amorphous Ga-Zn mixed oxide with a molar Ga-to-Zn ratio of 5:1, O atom (bonded to 4 Ga; 3.81 Å from the defect) at an O vacancy holding one H (charge +1; as H on metal; the missing O was bonded to 3 Ga; nearest metals Ga at 1.9 Å, Ga at 2.0 Å, Ga at 2.1 Å, Ga at 3.0 Å and Ga at 3.5 Å) / LAK on r²SCAN geometries (remark: such values missed their lab check; a learned potential made the glass) / NQCC C_Q for ¹⁷O 1.73 MHz
amorphous Ga-Zn mixed oxide with a molar Ga-to-Zn ratio of 1:1, O atom (bonded to 1 Ga and 2 Zn; 3.68 Å from the defect) at interstitial H (charge +1; as a hydroxyl; nearest metals Zn at 2.4 Å, Ga at 2.4 Å, Zn at 2.4 Å, Ga at 2.6 Å and Zn at 3.0 Å) / LAK on r²SCAN geometries (remark: such values missed their lab check; a learned potential made the glass) / NQCC C_Q for ¹⁷O 4.81 MHz
amorphous In-Ga-Zn oxide (In:Ga:Zn = 2:3:1), O atom (bonded to 1 In and 2 Ga; 1.66 Å from the defect) at an O vacancy with one H 5.5 Å away (charge +1; as H on metal; the missing O was bonded to 1 In and 2 Ga; the metals nearest to the vacant site are Ga at 1.8 Å, Ga at 2.1 Å, In at 2.3 Å, Ga at 2.8 Å and Ga at 3.3 Å) / r²SCAN (remark: such values missed their lab check; a learned potential made the glass) / NQCC C_Q for ¹⁷O 5.65 MHz / asymmetry parameter η of the electric field gradient tensor 0.37